With r²SCAN, we obtain for Pu₃Al (space group P4mm) (+2.4% biaxial strain parallel to (001)) a density of states within about 0.4 eV of the Fermi energy of 1.357 states/eV per atom and a largest single-site spin moment (m_max) of 4.507 μB.
With GLLB-SC, we obtain for B₂SbAs (space group Cm) (remark: doubtful) an electron band mass of 0.28 m0.
Calculations on ordered CdS₀.₄Se₀.₂Te₀.₄ (space group I4mm) (at a pressure of 2 GPa) with GGA-PBEsol yield a density of states within about 0.2 eV of the Fermi energy of 0.194 states/eV per atom.
With MS-PBEl, we obtain for Cd3ZnSe4 (space group P-43m) (on the lattice of Cd3ZnS4) an electron band mass of 0.10 m0.